DFT results

When tetragonal AgCuCdGeSe4 in No. 82 is calculated with r2SCAN meta-GGA, the formation enthalpy is -0.39 eV per atom.

We ran r2SCAN meta-GGA on monoclinic Ti5O in No. 15 and found that its formation enthalpy is -1.02 eV per atom.

We ran HSE06+D3 on rhombohedral AgScS2 in No. 160 and found that its formation enthalpy is -1.45 eV per atom.

When monoclinic Cu2VO3(AsO4) in No. 9 is calculated with r2SCAN+U, the formation enthalpy is -1.51 eV per atom.

We ran r2SCAN+rVV10 on monoclinic lithium yttrium polyphosphate (LiYP4O12) in No. 15 and found that its formation enthalpy is -2.65 eV per atom.

When cubic Sr3Y2Ge3O12 in No. 230 is calculated with HSE06 hybrid DFT, the formation enthalpy is -2.76 eV per atom.

We ran HSE06 hybrid DFT on tetragonal Tb2Ti2O5S2 in No. 139 and found that its formation enthalpy is -3.09 eV per atom.

We ran r2SCAN meta-GGA on rhombohedral Na2Au3Ge in No. 166 and found that its formation enthalpy is -0.33 eV per atom.

We ran HSE06 hybrid DFT on monoclinic Cu2ZnSiTeSe3 in No. 8 and found that its formation enthalpy is -0.48 eV per atom.

When P-Ti3AlC is calculated with r2SCAN meta-GGA, the formation enthalpy is -0.67 eV per atom.

We ran r2SCAN meta-GGA on rhombohedral Na6Au2Zn in No. 166 and found that its formation enthalpy is -0.19 eV per atom.

When triclinic TaBr4Cl in No. 2 is calculated with r2SCAN meta-GGA, the formation enthalpy is -1.18 eV per atom.

When tetragonal Fe3B in I-4 is calculated with r2SCAN meta-GGA, the formation enthalpy is -0.14 eV per atom.

When A15 trichromium silicide is calculated with r2SCAN meta-GGA, the formation enthalpy is -0.16 eV per atom. As measured, it has a formation enthalpy of -0.358 eV/atom (298 K).

When rhombohedral sodium hexahydroxogermanate (Na2Ge(OH)6) in No. 148 is calculated with r2SCAN+rVV10, the formation enthalpy is -1.46 eV per atom.

When Nb2PdS5 in C2/m is calculated with r2SCAN meta-GGA, the formation enthalpy is -1.04 eV per atom.